Computed values

MnCo2Sn (space group Fm-3m), +3% biaxial strain in the (001) plane, other dimensions held by PET-OMat-S (machine-learned potential) => lowest optical phonon at the zone centre (negative if imaginary) 174.7 cm⁻¹
LaNi2Ga (space group R-3m) by PBEsol => lowest optical phonon at the zone centre (negative if imaginary) 83.44 cm⁻¹, resistivity from phonons at 300 K (in the basal plane) 17.88 μΩ cm, resistivity from phonons at 300 K (along c) 42.41 μΩ cm, electron-phonon coupling constant λ 0.441, electrons' mean free path at 300 K 5.286 nm
Cd₂Zn₄S₃Se₃ (space group No. 156) by r2SCAN => lowest optical phonon at the zone centre (negative if imaginary) 27.58 cm⁻¹
MgZn₂In₂Se₆ (space group No. 1), biaxially strained by +1% in the (100) plane by HSE06 => lowest optical phonon at the zone centre (negative if imaginary) 47.62 cm⁻¹